Computed values

| formula | space group | system | functional | Ni–As distance to the 4 nearest As neighbors [Å] | Ni–As stretching force constant for the 4 nearest As neighbors [eV/Å²] |
|---|---|---|---|---|---|
| zinc-blende AlAs | F-43m | Ni on Al's site, neutral, 3 unpaired electrons | DFT (PBEsol) | 2.34 | 5.1 |